First-principles data

Within DFT (r2SCAN), orthorhombic Al3 In1 Nb12 (Pmmm) (under uniaxial strain of +1.5% in the [010] direction, other dimensions fixed) is found to have a mean distance to the nearest neighbour of 2.622 Å, a shortest distance from Nb to its first shell of neighbours of 2.486 Å and a longest distance from Nb to its first shell of neighbours of 3.270 Å.
orthorhombic Be1 Cd1 Hg1 S3 (Imm2) (lattice parameters set to BeHgZnS3 values) was studied in hybrid DFT (HSE06), where its computed band gap equals 2.17 eV.
Fe6SnSi (P4/mmm) (no spin) was studied in r2SCAN-L, where its density of states within about 0.2 eV of the Fermi level equals 2.003 states/eV per atom and its energy relative to the ferromagnetic start equals 453.0 meV per Fe atom.
Within MACE-MPA-0 (machine-learned potential), rhombohedral Au2 Ga1 Rh1 Sc4 (R-3m) is found to have a lowest optical phonon at the zone centre (negative if imaginary) of 43.49 cm⁻¹.
monoclinic Ga2 N1 P1 (Cm) was studied in DFT (r2SCAN) (remark: doubtful: the result may have an error that comes from the set-up or the analysis), where its mean distance from the Ga site to its first shell of neighbours equals 2.066 Å.
orthorhombic Re1 S8 Sn2 V1 (Imm2) was studied in rVV10, where its formation energy equals -0.42 eV/atom.
Within DFT (PBEsol), IrInS4 (P2/m) is found to have a bulk modulus of 73 GPa.
Within HSE06+D3, monoclinic C7H8As2O2 (Cc) is found to have a volume of 10.9 Å³/atom.
Within hybrid DFT (HSE06), triclinic Hg1 S6 Zn5 (P1) (lattice parameters set to Zn5HgSe6 values) is found to have an onset of strong absorption (10 per μm) of 3.508 eV, a reflectance at 589 nm of 18.79 %, a refractive index at 589 nm of 2.530, an extinction coefficient at 589 nm of 0.001, a refractive index at 193 nm of 3.079 and an extinction coefficient at 193 nm of 1.207.
hexagonal Ge6 Hf1 Ni6 (P6/mmm) (ε_biax = +0.75% in the (0001) plane) was studied in hybrid DFT (HSE06), where its computed band gap equals 0.00 eV.
Within DFT (PBEsol), hexagonal Mn1 N3 Sr3 (P6_3/m) (ε_biax = +0.5% in the (0001) plane) is found to have a net magnetic moment of 0.16 μB/atom.
Within DFT (PBEsol), BaIrAlO6 (P-31c) is found to have an energy relative to the P312 order of -0.016 meV/atom.